r2SCAN with HSE06 band edges gives Zr on Nb's site in ferroelectric LiNbO3 in R3c (with the pure elements as reservoirs) (remark: not checked against measurements) an E_form (EF at midgap) of -0.58 eV and a most stable charge state with the Fermi level at midgap of -1 e.